{"compound": "transition state of the gas-phase ligand metathesis of ReF6 with AlI3 yielding ReF5I and AlFI2", "system": "doublet path, step 2 of 2", "method": "ωB97X-D3(BJ)", "Re-F internuclear distance for the bond broken in going from reactants to products [Å]": 2.48, "bond order (Mayer) of the Re–F bond broken on going from reactants to products": 0.18, "Al-I internuclear distance for the bond broken in going from reactants to products [Å]": 2.71, "bond order (Mayer) of the Al–I bond broken on going from reactants to products": 0.52, "Re-I internuclear distance for the bond formed in going from reactants to products [Å]": 2.66, "rhenium-iodine bond order from Mayer analysis for the bond that the reaction forms": 0.92}
{"compound": "gas-phase ligand exchange between ReF6 and BCl3 to form ReClF5 and BCl2F", "method": "ωB97X-D3(BJ)", "R_Re–F (reacting bond in reactant 1) [Å]": 1.82, "Mayer bond order (MBO) of the reactive Re–F bond in the first reactant": 1.07, "Hirshfeld charge of Re in the first reactant [e]": 0.92, "r(B-Cl) for the reacting bond of reactant 2 [Å]": 1.74, "MBO(B–Cl) for the reacting bond in the second reactant": 1.33, "B Hirshfeld charge (reactant 2) [e]": 0.16}
{"compound": "gas-phase ligand exchange between ReF6 and Al(C2H5)3 to form Re(C2H5)F5 and Al(C2H5)2F", "method": "ωB97X-D3(BJ)", "R_Re–F (reacting bond in reactant 1) [Å]": 1.82, "Mayer bond order (MBO) of the reactive Re–F bond in the first reactant": 1.07, "Hirshfeld charge of Re in the first reactant [e]": 0.92, "r(Al-C) for the reacting bond of reactant 2 [Å]": 1.96, "MBO(Al–C) for the reacting bond in the second reactant": 1.03, "Al Hirshfeld charge (reactant 2) [e]": 0.57}